DFT results

1. LiCaP (P-62m): DFT-PBEsol formation energy -1.06 eV per atom
2. Ca2CuO2Cl2 (I4/mmm): DFT-PBE formation energy -2.17 eV per atom
3. HfNb5N6 (C2/m): SevenNet-0 (machine-learned potential) formation energy -1.16 eV per atom
4. EuZn2PAs (P3m1): DFT-PBEsol formation energy -0.72 eV per atom
5. HfZrSi3Ge (Cm): PET-OMat-S (machine-learned potential) formation energy -0.57 eV per atom
6. Si3P4 (I-43d): DFT (LDA) (remark: doubtful: it includes the strain energy of another functional's geometry) formation energy 0.03 eV per atom
7. CuCrF4 (I41md): PBE+U formation energy -2.39 eV per atom
8. In2GaAlS6 (R3), R3 order with 12% unlike pairs: DFT-PBEsol formation energy -0.70 eV per atom
9. 3R-MoSSe (R3m): PBE+D3(BJ) formation energy -0.84 eV per atom
10. aluminum orthotantalate (AlTaO4) (P-1), P-1-type order, 53% pairs of dissimilar atoms: DFT-PBE formation energy -2.90 eV per atom
11. silicon(IV) oxide (SiO2) (I41/amd): DFT-PBEsol formation energy -2.76 eV per atom [measured: SiO2 (phase not stated): formation enthalpy -911 kJ/mol (298 K, crystalline)]
12. IrMnS4 (P21/c): SCAN (remark: doubtful: it includes the strain energy of another functional's geometry) formation energy -0.56 eV per atom
13. Zn3SeTe2 (Imm2): DFT-r2SCAN formation energy -0.65 eV per atom
14. Pt3Zn3Bi2 (Pmm2): WC (remark: doubtful: it includes the strain energy of another functional's geometry) formation energy -0.10 eV per atom
15. PbZrCO (P3m1): SevenNet-l3i5 (machine-learned potential) (remark: doubtful: it includes the strain energy of another functional's geometry) formation energy -0.70 eV per atom
16. Pb2SnGe (P-4m2): MACE-MPA-0 (machine-learned potential) formation energy 0.23 eV per atom
17. CsCl-type ZnPd: DFT-PBEsol formation energy -0.57 eV per atom
18. Y2Au2MgSn (P3m1): DFT-r2SCAN formation energy -0.76 eV per atom
19. ZrTi3Si2Ge2 (Pm): DFT-r2SCAN formation energy -0.75 eV per atom
20. Pt2Si (Pnma): SevenNet-0 (machine-learned potential) formation energy -0.64 eV per atom [measured: Pt2Si (I4/mmm): formation enthalpy -213 kJ/mol (298 K)]
21. BaCaPd4Sb4 (I4/mmm): DFT-PBEsol formation energy -0.64 eV per atom
22. Ge3Si (P3m1): AM05 formation energy 0.02 eV per atom
23. In3AlSe4 (I-42m): DFT (LDA) formation energy -0.54 eV per atom
24. NaCu2NiF7 (C2/c): PBE+U formation energy -2.17 eV per atom
25. GaAlN2 (P3m1), P3m1-type order, 17% pairs of dissimilar atoms: DFT (LDA) (remark: doubtful: it includes the strain energy of another functional's geometry) formation energy -1.28 eV per atom
26. CuCrAsI (R3m): RPBE (remark: doubtful: it includes the strain energy of another functional's geometry) formation energy 0.06 eV per atom
27. ZrFeSi2 (Immm): DFT-PBE formation energy -0.71 eV per atom
28. Zn3SSe2 (P-3m1): PET-MAD-S 1.6 (machine-learned potential) formation energy -0.59 eV per atom
29. NbPC (R-3m): DFT (LDA) (remark: doubtful: it includes the strain energy of another functional's geometry) formation energy 0.45 eV per atom
30. CuBiNF (P3m1): DFT-PBEsol formation energy -0.21 eV per atom
31. tetramanganese nitride (Mn4N) (P-43m): MACE-MPA-0 (machine-learned potential) formation energy 0.12 eV per atom [measured: Mn4N (ε, Pm-3m): formation enthalpy -30 kcal/mol, or -0.26 eV/atom]
32. RbCuO (I4/mmm), initial structure: I-4m2: revPBE+D3(BJ) formation energy -0.87 eV per atom